Simulation summary

Calculations on an O atom (bonded to 2 In and 1 Zn; 3.11 Å from the defect) at interstitial H (charge -1; as H on metal; nearest metals Zn at 1.6 Å, Ga at 2.9 Å, In at 3.0 Å, Zn at 3.0 Å and In at 3.5 Å) in amorphous phase of In-Ga-Zn-O with 2:1:2 cation stoichiometry with r²SCAN (remark: such values missed their lab check; a learned potential made the glass; usually not the lowest form at this charge) yield a ¹⁷O C_Q of 6.10 MHz and an asymmetry ηQ of the quadrupole coupling tensor of 0.66.
Calculations on the third transition state in the aqueous cleavage of the Si-O bond of Si(NH2)(OH)2-OSiH3 (a cluster model of silicon oxynitride) by H3PO4 with H3O⁺ (3 further explicit waters, etchant at 1 mol/L, its parts already together, associative path; at this point: H transfer) with ωB97M-V/SMD//B3LYP-D4 yield a Si-O WBO (bond to leaving group) of 0.61, an IAO partial charge of the central Si of 1.82 e and an intrinsic atomic orbital (IAO) charge of the departing oxygen of -1.04 e.
Calculations on the recoil ejection of AlBr from the surface of clean Al(111) surface after addition of 3.6 Br/nm² (kick along the outward normal to the group AlBr as a whole with ligands that it shared with its neighbours, which has 9 Al-Al and 1 Br-Al bonds to the surface and whose Al lies 2.66 Å below the highest atom, 0.83 nm² cell at 0 K) with r2SCAN molecular dynamics (remark: this method missed its lab check on differences between elements' cohesive energies; the threshold for a recoil of one of its atoms alone could be quite different) yield a recoil energy threshold of 3.13 eV and a minimum recoil energy for ejection over the removal energy at frozen geometry of 1.15.
Calculations on the ligand transfer F* + Al(CH3)2(OCH3) → OCH3* + AlF(CH3)2, which hands OCH3 to a top Zr atom (originally bonded to 6 F) on (100) surface of β-ZrF4 (1.54 nm² surface cell) with RPBE//r2SCAN+rVV10 (remark: not checked against measurements) yield an adsorption energy of the unreacted molecule (negative = exothermic) of -1.05 eV, an E_rxn, isolated reactants to isolated products of -0.50 eV, an E(adsorbed products) − E(separated reactants) of -0.82 eV and an energy to desorb the gaseous product of 0.32 eV.